Relaxed structures from a DFT study of the reaction Zn(C2H5)2(g) → ZnC2H5* + C2H5* (dissociative adsorption; ZnC2H5 goes to the Al adatom and C2H5 to the Al rest atom) at an adatom and the nearest rest atom (bare Al and bare Al) on clean AlN(0001)-2×2 with Al adatoms

They can include metastable forms, forms that only their symmetry keeps from distorting, and reference structures, such as a clean host or a free molecule. Many lattices were held, and may come from another functional. Learned potentials proposed many of the starting structures, and made any amorphous part.

A slab (51 Al, 3 B, 4 C, 9 F, 19 H, 48 N and 1 Zn atoms), relaxed in r2SCAN+rVV10 with the first 45 atoms held:
135
Lattice="10.7519 0 0 -5.3759 9.3114 0 0 0 30" pbc="T T F"
F 3.006 1.156 6
F 8.248 2.026 6
F -0.502 3.026 6
F -2.37 4.259 6
F 2.872 5.129 6
F 4.874 6.13 6
F 3.006 7.363 6
F -2.504 8.233 6
F -0.502 9.234 6
B 3.584 0 6.457
B -1.792 3.104 6.457
B 3.584 6.208 6.457
H 8.96 0 6.987
H 0.896 1.552 6.987
H 6.272 1.552 6.987
H 3.584 3.104 6.987
H 0.896 4.656 6.987
H 6.272 4.656 6.987
H -1.792 6.208 6.987
H -4.48 7.76 6.987
H 0.896 7.76 6.987
N 3.584 0 7.997
N 8.96 0 7.997
N 0.896 1.552 7.997
N 6.272 1.552 7.997
N -1.792 3.104 7.997
N 3.584 3.104 7.997
N 0.896 4.656 7.997
N 6.272 4.656 7.997
N -1.792 6.208 7.997
N 3.584 6.208 7.997
N -4.48 7.76 7.997
N 0.896 7.76 7.997
Al 1.792 0 8.585
Al 7.168 0 8.585
Al -0.896 1.552 8.585
Al 4.48 1.552 8.585
Al 1.792 3.104 8.585
Al 7.168 3.104 8.585
Al -0.896 4.656 8.585
Al 4.48 4.656 8.585
Al -3.584 6.208 8.585
Al 1.792 6.208 8.585
Al -0.896 7.76 8.585
Al 4.48 7.76 8.585
N 1.779 0.008 10.465
N 7.171 0.002 10.463
N -0.889 1.55 10.467
N 4.484 1.561 10.472
N 1.791 3.1 10.463
N 7.162 3.107 10.475
N 4.486 4.643 10.473
N -0.891 4.659 10.47
N 1.784 6.204 10.468
N 7.163 6.205 10.462
N -0.889 7.757 10.47
N 4.483 7.768 10.469
Al 3.573 0.005 11.067
Al 8.97 0.011 11.093
Al 0.89 1.554 11.114
Al 6.272 1.555 11.089
Al -1.789 3.098 11.082
Al 3.576 3.102 11.1
Al 0.899 4.649 11.094
Al 6.27 4.653 11.104
Al -1.792 6.206 11.074
Al 3.586 6.203 11.063
Al -4.478 7.77 11.085
Al 0.903 7.757 11.086
N 3.566 0.004 12.947
N -1.798 6.212 12.94
N 3.588 6.195 12.942
N 8.973 0.016 12.966
N 0.884 1.561 13
N 6.277 1.55 12.968
N 3.566 3.097 12.982
N 8.96 3.099 12.972
N 0.901 4.643 12.97
N 6.269 4.655 13.005
N -4.472 7.772 12.953
N 0.914 7.758 12.972
Al -0.902 7.765 13.519
Al 1.776 0.013 13.621
Al 7.194 0.008 13.569
Al 4.476 1.541 13.564
Al 7.18 3.09 13.589
Al 4.455 4.646 13.584
Al -0.899 4.664 13.561
Al -3.579 6.236 13.567
Al 1.808 6.185 13.563
Al 4.485 7.756 13.551
Al -0.895 1.56 13.658
Al 1.778 3.095 13.654
N 4.488 1.52 15.426
N -0.912 4.702 15.407
N 4.485 7.737 15.38
N -0.877 7.772 15.387
N 1.776 0.017 15.504
N 7.157 3.099 15.504
N 4.463 4.618 15.492
N -3.583 6.236 15.456
N 1.812 6.189 15.458
N 1.822 9.301 15.462
N 9.823 1.58 15.559
N 1.773 3.11 15.55
Al 6.27 4.684 15.891
Al 0.908 7.745 15.886
Al 6.288 1.509 16.106
Al 3.568 3.052 16.136
Al 0.868 4.678 16.134
Al 3.601 6.207 16.136
Al -1.799 6.274 16.111
Al -1.805 9.281 16.062
Al -1.793 3.175 16.154
Al 6.25 7.778 16.154
Al 3.617 9.272 16.155
Al 0.859 1.548 16.316
Al 4.59 1.547 17.98
Al -0.907 4.817 17.974
Al 4.461 7.694 17.958
C 1.011 1.611 18.32
H 1.56 2.546 18.51
Zn -1.653 8.37 18.501
H 1.741 0.825 18.573
H -0.993 2.126 19.084
C -0.121 1.515 19.345
H 10.256 0.488 19.436
H -3.332 6.295 20.035
H 0.212 1.821 20.344
C -1.798 7.816 20.387
H -3.974 7.853 20.534
H -0.97 7.128 20.6
C -3.144 7.154 20.689
H -1.647 8.683 21.04
H -3.207 6.8 21.726

A slab (51 Al, 3 B, 4 C, 9 F, 19 H, 48 N and 1 Zn atoms), relaxed in r2SCAN+rVV10 with the first 45 atoms held:
135
Lattice="10.7519 0 0 -5.3759 9.3114 0 0 0 30" pbc="T T F"
F 3.006 1.156 6
F 8.248 2.026 6
F -0.502 3.026 6
F -2.37 4.259 6
F 2.872 5.129 6
F 4.874 6.13 6
F 3.006 7.363 6
F -2.504 8.233 6
F -0.502 9.234 6
B 3.584 0 6.457
B -1.792 3.104 6.457
B 3.584 6.208 6.457
H 8.96 0 6.987
H 0.896 1.552 6.987
H 6.272 1.552 6.987
H 3.584 3.104 6.987
H 0.896 4.656 6.987
H 6.272 4.656 6.987
H -1.792 6.208 6.987
H -4.48 7.76 6.987
H 0.896 7.76 6.987
N 3.584 0 7.997
N 8.96 0 7.997
N 0.896 1.552 7.997
N 6.272 1.552 7.997
N -1.792 3.104 7.997
N 3.584 3.104 7.997
N 0.896 4.656 7.997
N 6.272 4.656 7.997
N -1.792 6.208 7.997
N 3.584 6.208 7.997
N -4.48 7.76 7.997
N 0.896 7.76 7.997
Al 1.792 0 8.585
Al 7.168 0 8.585
Al -0.896 1.552 8.585
Al 4.48 1.552 8.585
Al 1.792 3.104 8.585
Al 7.168 3.104 8.585
Al -0.896 4.656 8.585
Al 4.48 4.656 8.585
Al -3.584 6.208 8.585
Al 1.792 6.208 8.585
Al -0.896 7.76 8.585
Al 4.48 7.76 8.585
N 1.786 0.004 10.47
N 9.857 1.544 10.468
N 4.486 1.56 10.472
N 1.792 3.107 10.464
N 7.154 3.102 10.473
N -0.891 4.663 10.469
N 4.486 4.652 10.475
N 1.786 6.212 10.467
N 7.169 6.202 10.462
N -0.883 7.754 10.465
N 4.479 7.766 10.47
N 1.789 9.309 10.463
Al 8.952 0 11.094
Al 6.274 1.544 11.1
Al 0.89 1.557 11.087
Al 3.586 3.106 11.089
Al 8.955 3.104 11.063
Al 0.9 4.669 11.093
Al 6.27 4.652 11.104
Al -1.784 6.215 11.085
Al 3.577 6.207 11.082
Al 0.901 7.756 11.114
Al 6.27 7.759 11.074
Al -1.783 9.305 11.067
N 8.946 3.101 12.943
N -4.473 7.757 12.939
N -1.781 9.299 12.948
N 8.946 -0.001 12.97
N 6.274 1.533 12.982
N 0.885 1.567 12.974
N 3.579 3.107 12.969
N 0.903 4.674 12.966
N 6.272 4.653 13.004
N -1.786 6.222 12.952
N 3.579 6.205 12.971
N 0.909 7.755 12.999
Al -3.576 9.308 13.522
Al 4.473 1.543 13.565
Al 9.827 1.555 13.566
Al 1.786 3.13 13.57
Al 7.171 3.077 13.584
Al -0.902 4.659 13.551
Al 4.461 4.66 13.588
Al -3.563 6.227 13.565
Al -0.877 7.754 13.619
Al 4.489 7.761 13.561
Al 1.797 6.213 13.656
Al 1.792 9.295 13.654
N 1.793 0.021 15.391
N 4.448 1.543 15.429
N -0.919 4.649 15.379
N 4.527 7.768 15.406
N 9.829 1.561 15.462
N 1.768 3.124 15.464
N 7.143 3.07 15.492
N 4.48 4.643 15.502
N -3.561 6.222 15.453
N -0.873 7.755 15.502
N 1.807 9.298 15.55
N 1.831 6.192 15.556
Al 0.878 1.555 15.883
Al 6.296 4.669 15.89
Al 6.236 1.511 16.137
Al 3.539 3.096 16.108
Al 8.949 3.12 16.135
Al -4.421 7.784 16.114
Al -1.812 9.284 16.062
Al 3.617 9.297 16.135
Al 0.843 4.665 16.154
Al -1.767 6.2 16.152
Al 3.643 6.241 16.153
Al 0.911 7.725 16.314
Al 4.424 1.642 17.98
Al -0.948 4.611 17.957
Al 4.62 7.821 17.973
C 0.887 7.881 18.32
H 1.413 8.828 18.517
Zn -2.639 8.911 18.51
H -0.163 8.11 18.569
H 2.36 6.442 19.103
C 1.372 6.852 19.342
H 0.7 5.985 19.393
H -3.465 6.33 19.95
H 1.421 7.276 20.352
C -3.027 8.43 20.383
H -1.816 6.62 20.486
C -2.857 6.931 20.635
H -4.056 8.743 20.603
H -2.383 9.006 21.058
H -3.135 6.648 21.658

A slab (51 Al, 3 B, 4 C, 9 F, 19 H, 48 N and 1 Zn atoms), relaxed in r2SCAN+rVV10 with the first 45 atoms held:
135
Lattice="10.7519 0 0 -5.3759 9.3114 0 0 0 30" pbc="T T F"
F 3.006 1.156 6
F 8.248 2.026 6
F -0.502 3.026 6
F -2.37 4.259 6
F 2.872 5.129 6
F 4.874 6.13 6
F 3.006 7.363 6
F -2.504 8.233 6
F -0.502 9.234 6
B 3.584 0 6.457
B -1.792 3.104 6.457
B 3.584 6.208 6.457
H 8.96 0 6.987
H 0.896 1.552 6.987
H 6.272 1.552 6.987
H 3.584 3.104 6.987
H 0.896 4.656 6.987
H 6.272 4.656 6.987
H -1.792 6.208 6.987
H -4.48 7.76 6.987
H 0.896 7.76 6.987
N 3.584 0 7.997
N 8.96 0 7.997
N 0.896 1.552 7.997
N 6.272 1.552 7.997
N -1.792 3.104 7.997
N 3.584 3.104 7.997
N 0.896 4.656 7.997
N 6.272 4.656 7.997
N -1.792 6.208 7.997
N 3.584 6.208 7.997
N -4.48 7.76 7.997
N 0.896 7.76 7.997
Al 1.792 0 8.585
Al 7.168 0 8.585
Al -0.896 1.552 8.585
Al 4.48 1.552 8.585
Al 1.792 3.104 8.585
Al 7.168 3.104 8.585
Al -0.896 4.656 8.585
Al 4.48 4.656 8.585
Al -3.584 6.208 8.585
Al 1.792 6.208 8.585
Al -0.896 7.76 8.585
Al 4.48 7.76 8.585
N 1.781 0.007 10.468
N 7.169 0 10.465
N -0.887 1.545 10.468
N 4.484 1.56 10.473
N 1.791 3.098 10.462
N 7.159 3.105 10.47
N 4.486 4.646 10.472
N -0.892 4.659 10.469
N 1.784 6.209 10.468
N 7.163 6.206 10.462
N -0.888 7.758 10.468
N 4.482 7.768 10.471
Al 3.577 0.003 11.07
Al 8.964 0.007 11.096
Al 0.892 1.552 11.115
Al 6.273 1.554 11.092
Al 3.58 3.104 11.095
Al 8.959 3.095 11.071
Al 0.901 4.653 11.085
Al 6.271 4.651 11.102
Al -1.791 6.211 11.076
Al 3.585 6.205 11.067
Al -4.479 7.768 11.087
Al 0.899 7.759 11.098
N -1.797 6.216 12.94
N 3.586 6.199 12.948
N 3.571 0.003 12.952
N 8.962 0.012 12.973
N 6.278 1.548 12.97
N 0.89 1.558 13.012
N 3.571 3.104 12.974
N 8.956 3.087 12.952
N 0.907 4.649 12.953
N 6.274 4.652 13
N -4.474 7.77 12.959
N 0.903 7.76 12.991
Al -0.898 4.652 13.535
Al 1.792 0 13.613
Al 7.182 0.009 13.593
Al 4.477 1.547 13.568
Al 9.845 1.559 13.636
Al 1.787 3.115 13.627
Al 7.184 3.088 13.595
Al 4.463 4.651 13.584
Al -3.576 6.229 13.568
Al 1.802 6.187 13.574
Al -0.912 7.766 13.557
Al 4.481 7.757 13.561
N 4.486 1.542 15.415
N -0.904 4.658 15.351
N 4.48 7.747 15.396
N -0.905 7.774 15.442
N 1.789 0.007 15.519
N 1.781 3.123 15.534
N 7.177 3.091 15.505
N 4.474 4.637 15.486
N -3.582 6.232 15.451
N 1.801 6.186 15.47
N 1.807 9.303 15.495
N 9.843 1.564 15.553
Al 6.286 4.673 15.909
Al 0.888 7.736 15.913
Al 6.271 1.532 16.139
Al 0.895 1.561 16.077
Al 3.589 3.078 16.148
Al -1.781 6.202 16.112
Al 3.592 6.205 16.136
Al -1.777 9.309 16.144
Al -1.771 3.182 16.189
Al 0.825 4.685 16.168
Al 6.251 7.749 16.153
Al 3.603 9.271 16.169
H 0.352 0.804 17.877
Al 4.536 1.578 17.974
H 1.675 2.159 17.982
Al -0.956 4.858 18.013
Al 4.462 7.673 17.969
C 0.92 1.537 18.513
H 0.151 2.235 18.859
Zn -2.328 8.749 18.946
H -0.548 6.936 19.399
C 1.632 0.723 19.577
H -2.225 6.322 19.567
C -1.531 7.133 19.853
H 0.894 0.115 20.118
H 2.053 1.416 20.318
C -1.432 7.264 21.371
H -0.757 8.078 21.654
H -2.407 7.487 21.815
H -1.056 6.356 21.859

A slab (51 Al, 3 B, 4 C, 9 F, 19 H, 48 N and 1 Zn atoms), relaxed in r2SCAN+rVV10 with the first 45 atoms held:
135
Lattice="10.7519 0 0 -5.3759 9.3114 0 0 0 30" pbc="T T F"
F 3.006 1.156 6
F 8.248 2.026 6
F -0.502 3.026 6
F -2.37 4.259 6
F 2.872 5.129 6
F 4.874 6.13 6
F 3.006 7.363 6
F -2.504 8.233 6
F -0.502 9.234 6
B 3.584 0 6.457
B -1.792 3.104 6.457
B 3.584 6.208 6.457
H 8.96 0 6.987
H 0.896 1.552 6.987
H 6.272 1.552 6.987
H 3.584 3.104 6.987
H 0.896 4.656 6.987
H 6.272 4.656 6.987
H -1.792 6.208 6.987
H -4.48 7.76 6.987
H 0.896 7.76 6.987
N 3.584 0 7.997
N 8.96 0 7.997
N 0.896 1.552 7.997
N 6.272 1.552 7.997
N -1.792 3.104 7.997
N 3.584 3.104 7.997
N 0.896 4.656 7.997
N 6.272 4.656 7.997
N -1.792 6.208 7.997
N 3.584 6.208 7.997
N -4.48 7.76 7.997
N 0.896 7.76 7.997
Al 1.792 0 8.585
Al 7.168 0 8.585
Al -0.896 1.552 8.585
Al 4.48 1.552 8.585
Al 1.792 3.104 8.585
Al 7.168 3.104 8.585
Al -0.896 4.656 8.585
Al 4.48 4.656 8.585
Al -3.584 6.208 8.585
Al 1.792 6.208 8.585
Al -0.896 7.76 8.585
Al 4.48 7.76 8.585
N 1.778 0.008 10.466
N 7.172 0.003 10.464
N -0.888 1.548 10.467
N 4.484 1.561 10.473
N 1.792 3.098 10.463
N 7.161 3.106 10.475
N 4.486 4.642 10.475
N -0.89 4.657 10.469
N 1.786 6.203 10.466
N 7.16 6.204 10.462
N -0.889 7.757 10.469
N 4.482 7.768 10.47
Al 3.572 0.006 11.065
Al 8.97 0.011 11.096
Al 0.89 1.555 11.118
Al 6.273 1.555 11.091
Al 3.576 3.101 11.103
Al 8.962 3.095 11.08
Al 0.901 4.648 11.091
Al 6.269 4.651 11.107
Al -1.793 6.206 11.067
Al 3.587 6.203 11.065
Al -4.479 7.769 11.086
Al 0.906 7.757 11.083
N 3.564 0.005 12.945
N -1.8 6.211 12.929
N 3.589 6.193 12.946
N 8.974 0.016 12.972
N 6.277 1.55 12.973
N 0.884 1.562 13.006
N 3.567 3.094 12.987
N 8.958 3.095 12.968
N 0.906 4.641 12.963
N 6.269 4.653 13.01
N -4.473 7.771 12.955
N 0.917 7.757 12.965
Al -0.898 4.663 13.541
Al -0.9 7.763 13.503
Al 1.775 0.012 13.622
Al 7.193 0.005 13.572
Al 4.476 1.538 13.568
Al 7.184 3.088 13.595
Al 4.454 4.643 13.589
Al -3.577 6.235 13.565
Al 1.806 6.184 13.563
Al 4.484 7.755 13.556
Al -0.897 1.563 13.665
Al 1.777 3.097 13.661
N 4.488 1.511 15.435
N -0.908 4.701 15.376
N 4.484 7.735 15.388
N -0.877 7.767 15.362
N 1.774 0.012 15.508
N 7.163 3.099 15.516
N 4.461 4.612 15.501
N -3.579 6.234 15.456
N 1.809 6.187 15.456
N 1.821 9.298 15.464
N 9.821 1.589 15.571
N 1.773 3.113 15.561
Al 6.271 4.684 15.885
Al 0.902 7.741 15.897
Al 6.292 1.507 16.111
Al 3.569 3.042 16.145
Al 0.851 4.684 16.138
Al 3.592 6.203 16.137
Al -1.783 6.261 16.09
Al -1.806 9.261 16.051
Al -1.779 3.203 16.166
Al 6.251 7.771 16.156
Al 3.614 9.276 16.156
Al 0.86 1.548 16.319
Al 4.583 1.484 17.98
Al -0.895 4.881 18.023
Al 4.453 7.696 17.955
C 1.002 1.633 18.323
Zn -1.487 8.152 18.418
H 1.54 2.577 18.499
H 1.734 0.859 18.599
H -1.041 2.107 19.014
C -0.15 1.552 19.329
H 10.271 0.517 19.477
H -1.824 5.413 19.919
H -0.062 5.831 20.066
H 0.146 1.934 20.314
C -1.426 7.52 20.302
C -1.074 6.047 20.448
H -2.421 7.708 20.725
H -0.72 8.124 20.883
H -1.09 5.66 21.475
